First-principles data

formula; symmetry; system; method; result
ScGa3Al4N8; P3m1; -; DFT-PBEsol; "minimum optical phonon frequency ω_min at the Γ point (imaginary modes negative) 56.52 cm-1; average high-frequency dielectric constant 5.402; directionally averaged lattice thermal conductivity κL at 300 K 88.56 W m⁻¹ K⁻¹; κ_lat ⊥ c at 300 K 114.4 W m⁻¹ K⁻¹; κL,c(300 K) 36.90 W m⁻¹ K⁻¹; average lattice thermal conductivity of the isotopically pure crystal at 300 K 92.88 W m⁻¹ K⁻¹"
CuAlSnS4; I-4; using the CuAlSnSe4 cell parameters; DFT-HSE06; minimum optical phonon frequency ω_min at the Γ point (imaginary modes negative) 67.93 cm-1
MgZnO2; I41/amd; -1.6% uniaxial strain along [001]; DFT-PBEsol; "minimum optical phonon frequency ω_min at the Γ point (imaginary modes negative) 157.2 cm-1; directionally averaged lattice thermal conductivity κL at 300 K 16.10 W m⁻¹ K⁻¹; κ_lat ⊥ c at 300 K 16.13 W m⁻¹ K⁻¹; κL,c(300 K) 16.03 W m⁻¹ K⁻¹; average lattice thermal conductivity of the isotopically pure crystal at 300 K 16.31 W m⁻¹ K⁻¹"
CaLu2SnO6; R3; -; DFT-r2SCAN; "minimum optical phonon frequency ω_min at the Γ point (imaginary modes negative) 121.2 cm-1; average high-frequency dielectric constant 3.806; n∞ (orientational average) 1.951; birefringence Δn (ne − no) -0.053"